Simulation summary

compound	symmetry	functional	remark	ΔEf [eV/atom]	experiment
rhombohedral AlScN2	R-3m	PET-MAD-S 1.6 (machine-learned potential)	-	-1.80	-
rhombohedral HgNaBr2	R-3m	LAK	doubtful: it includes the strain energy of another functional's geometry	-1.01	-
CrNbTe4	P2/m	MACE-MPA-0 (machine-learned potential)	doubtful: it includes the strain energy of another functional's geometry	-0.29	-
TaW2MoS8	Pmm2	PBE+D3(BJ)	-	-1.03	-
monoclinic Co2PtPbO4	P2/m	DFT (PBEsol)	-	-0.93	-
orthorhombic WHfSi4	Amm2	vdW-DF-cx	-	-0.26	-
WZ InP	-	DFT-LDA	-	-0.22	InP (F-43m): formation enthalpy = -88.7 kJ/mol, or -0.46 eV/atom (298 K)
monoclinic SnGeSiO6	P2	r2SCAN meta-GGA	doubtful: it includes the strain energy of another functional's geometry	-2.04	-